Relaxed structures from a DFT study of Mo substituting for Co at the coincidence interface of Si-terminated CoSi2(111) with N-terminated WC-type TaN(0001)

They can include metastable forms and reference structures, such as a clean host or a free molecule. Learned potentials proposed many of the starting structures, and made any amorphous part.

A slab (Co34MoN48Si70Ta36), relaxed in r2SCAN with the first 45 atoms held:
189
Lattice="9.3964 3.255 0 -7.5171 6.51 0 0 0 36.38" pbc="T T F"
Ta 7.834 2.741 13.385
Ta 1.243 6.477 13.397
Ta -1.62 7.061 13.447
Ta -4.402 7.584 13.423
Ta 0.34 1.654 13.502
Ta 5.021 3.206 13.506
Ta 2.19 3.766 13.502
Ta -0.641 4.386 13.514
Ta -3.502 4.877 13.504
Ta 6.88 5.431 13.491
Ta 4.037 5.917 13.502
Ta 3.084 8.672 13.487
N -1.221 1.073 14.719
N 1.466 8.096 14.665
N -2.223 3.815 14.759
N 5.325 4.849 14.752
N -0.349 6.086 14.77
N -5.903 7.038 14.83
N 4.295 7.526 14.759
N -1.121 8.677 14.821
N 3.455 2.626 14.873
N 0.604 3.313 14.901
N 2.375 5.402 14.858
N -3.159 6.54 14.853
Si 0.085 7.573 15.648
Si -4.241 7.507 15.932
Si 1.646 4.193 16.083
Si -0.588 0.895 16.301
Si -2.207 4.074 16.448
Si 5.314 4.475 16.415
Si 3.679 7.435 16.369
Co -2.213 6.383 16.715
Co -6.064 6.495 16.767
Co 6.92 2.899 16.895
Co 3.489 3.047 16.857
Co 1.75 6.306 16.904
Co -0.223 3.015 17.001
Co 5.385 6.49 17.513
Si -0.274 5.268 17.642
Si -4.089 5.486 17.621
Si 1.522 8.485 17.634
Si -2.158 1.924 17.802
Si 5.203 1.877 17.822
Si 1.625 2.029 17.787
Si 3.479 5.184 17.825
N 1.542 0.548 6.513
N 6.242 2.172 6.504
N 3.427 2.716 6.516
N 0.609 3.262 6.521
N -2.211 3.803 6.524
N 8.124 4.349 6.513
N 5.307 4.887 6.523
N 2.492 5.427 6.514
N -0.333 5.969 6.507
N -3.156 6.51 6.512
N 4.364 7.598 6.52
N 1.545 8.142 6.5
Ta 3.112 1.078 7.578
Ta 0.295 1.626 7.587
Ta 7.812 2.709 7.565
Ta 4.995 3.249 7.584
Ta 2.177 3.792 7.588
Ta -0.644 4.336 7.591
Ta -3.465 4.875 7.592
Ta 6.874 5.423 7.594
Ta 4.058 5.961 7.593
Ta 1.237 6.503 7.567
Ta -1.587 7.045 7.571
Ta 3.113 8.674 7.578
N 1.546 0.539 9.144
N 6.243 2.166 9.133
N 3.429 2.708 9.148
N 8.127 4.347 9.145
N 2.493 5.413 9.145
N -0.334 5.957 9.137
N -3.154 6.499 9.143
N 1.551 8.132 9.128
N 0.609 3.253 9.154
N -2.212 3.794 9.157
N 5.308 4.878 9.156
N 4.368 7.585 9.152
Ta 7.815 2.714 10.536
Ta 1.236 6.502 10.54
Ta -1.587 7.046 10.549
Ta 3.113 1.078 10.553
Ta 0.297 1.63 10.57
Ta 4.996 3.251 10.568
Ta 2.177 3.79 10.571
Ta -0.647 4.336 10.576
Ta -3.468 4.873 10.576
Ta 6.873 5.427 10.578
Ta 4.056 5.958 10.578
Ta 3.114 8.673 10.558
N 1.54 0.534 12.001
N -1.255 1.105 11.991
N 6.249 2.165 11.976
N 3.439 2.707 12.006
N 0.612 3.267 12.024
N -2.214 3.808 12.03
N 5.311 4.867 12.024
N 2.49 5.401 11.996
N -0.342 5.971 11.979
N -3.158 6.495 11.992
N 4.35 7.582 12.02
N 1.55 8.13 11.952
Si -2.168 6.248 19.148
Si 7.148 2.965 19.211
Si -5.998 6.285 19.154
Si 1.56 6.268 19.194
Si -0.305 3.003 19.266
Si 3.429 3.01 19.251
Si 5.283 6.143 19.614
Co -4.082 5.125 19.864
Co 1.539 8.436 19.937
Co 1.573 1.893 20.029
Co 5.279 1.868 20.035
Co -0.327 5.184 19.954
Co 3.378 5.136 20.095
Co 7.217 5.121 20.058
Si -0.297 0.809 20.805
Si 5.304 4.006 20.84
Si -2.173 4.085 20.791
Si 1.505 4.061 20.807
Si -4.1 7.278 20.779
Si -0.326 7.335 20.777
Si 3.387 7.358 20.796
Si 1.545 1.89 22.333
Si 5.305 1.879 22.338
Si -4.084 5.136 22.262
Si -0.335 5.162 22.297
Si 1.547 8.417 22.293
Si 7.196 5.141 22.361
Si 3.413 5.154 22.377
Co -0.327 0.804 23.105
Co -2.206 4.064 23.083
Co 1.519 4.067 23.091
Co 5.306 4.061 23.103
Co -4.095 7.281 23.057
Co -0.321 7.322 23.075
Co 3.428 7.346 23.092
Si 3.411 2.957 23.791
Si -2.208 6.229 23.831
Si -0.335 2.974 23.891
Si 7.189 2.972 23.858
Si -5.972 6.242 23.89
Si 1.549 6.239 23.852
Si 5.305 6.241 23.85
Si -0.338 0.802 25.412
Si -2.196 4.031 25.402
Si 1.545 4.065 25.386
Si 5.338 4.066 25.38
Si -4.098 7.32 25.359
Si -0.335 7.308 25.381
Si 3.428 7.35 25.406
Co 3.45 2.989 26.055
Co -2.232 6.218 26.126
Co -0.289 2.956 26.221
Co 7.181 2.959 26.164
Co 1.542 6.241 26.159
Co 5.304 6.216 26.16
Co -5.961 6.284 26.223
Si 5.311 1.855 26.902
Si -4.104 5.127 26.927
Si -0.344 5.146 26.929
Si 7.196 5.131 26.95
Si 3.406 5.168 26.903
Si 1.554 8.421 26.942
Si 1.609 1.925 27.081
Si 3.565 3.058 28.22
Si -2.29 6.197 28.417
Si 1.487 6.265 28.448
Si 7.099 2.927 28.455
Si -0.269 2.968 28.54
Si 5.253 6.104 28.466
Si -5.95 6.269 28.547
Co -4.125 4.975 29.203
Co 7.21 5.075 29.233
Co -0.432 5.205 29.202
Co 1.5 8.446 29.216
Co 5.124 1.85 29.263
Co 3.312 5.019 29.266
Mo 1.961 2.134 29.7
Si -2.218 3.998 29.82
Si 3.355 7.242 29.839
Si -0.412 7.355 29.847
Si 5.326 4.047 29.895
Si -0.215 0.868 29.964
Si -3.931 6.911 30.147
Si 1.319 4.424 30.172
